Simulation summary

r2SCAN meta-GGA gives cubic dicalcium silicide a mass per unit volume of 1.96 g cm⁻³, a formation energy with respect to competing phases of -43 meV atom⁻¹ and a cohesive energy of the solid of 3.49 eV per atom. Experiment gives Ca2Si (Pnma) a density of 2.12 g/cm³ (X-ray density).

Boltzmann equation in the hybrid HSE06 predicts that monoclinic MnV4O12 (space group C2) (remark: without scattering by spins) has a ratio of largest to smallest principal lattice thermal conductivity at 300 K from the phonon Boltzmann equation at the HSE06 level of 1.45, a HSE06-BTE phonon thermal conductivity at 300 K, minimised over all directions of 1.52 W/mK and an average lattice thermal conductivity at 300 K (HSE06) of 1.76 W/mK.

r2SCAN+rVV10 gives tetragonal ordered CdSn0.5Ge0.5As2 (space group I-4) a rigidity modulus of 28 GPa and a Young's modulus of 72 GPa.

HSE06 hybrid DFT gives monoclinic ordered AgGaTe0.5Se1.5 (space group C2) a computed Eg (direct) of 1.32 eV and a computed band gap with SOC of 1.23 eV.

r2SCAN+rVV10 gives cadmium silicon phosphide chalcopyrite a mean atomic volume of 21.0 Å³/atom.

r2SCAN meta-GGA gives hexagonal Nb2Mn3Al (space group P6_3/mmc) a rigidity modulus of 104 GPa and a Young's modulus of 239 GPa.

r2SCAN+U predicts that monoclinic Na2Ni3(PO4)2(OH)2 (space group C2/m) has a magnetic moment of 0.00 μ_B/atom.

r2SCAN meta-GGA gives a (001) slab of tetragonal Hf4NiAs (space group I422) (spin-restricted) a γ_surf of 2.00 J m⁻².

r2SCAN meta-GGA gives orthorhombic BeB2C2 (space group Pmmn) a mean atomic volume of 7.8 Å³/atom.

r2SCAN+rVV10 predicts that hexagonal Sb3OSe3 (space group P6_3/m) has an E_f of -0.41 eV per atom.

r2SCAN+U gives triclinic SrZnFe(PO4)2 (space group P-1) an E_f of -2.55 eV per atom.

r2SCAN meta-GGA gives monoclinic ordered CdGeAs1.5P0.5 (space group C2) a rigidity modulus of 33 GPa and a Young's modulus of 84 GPa.